Calculated properties

According to r2SCAN, monoclinic Cr1 Mn1 P4 Si2 (No. 7) has a net spin moment of 0.12 μB per atom.